Task: estimate the r2SCAN+U result for MnFe$_2$V$_3$O$_{12}$ (space group Cc).
Answer: formation enthalpy -2.1 eV per atom